First-principles data

Experimentally, Zn0.5Mg0.5 (oP4 (AuCd type), Pmma) has a band gap of 0 eV (a metal, no gap). According to HSE06, ordered Zn0.5Mg0.5 (space group R-3m) has a calculated band gap of 0.00 eV.
At the r2SCAN level, Sn2SrS3 (space group C2/m) shows a volume of 25.8 Å³/atom.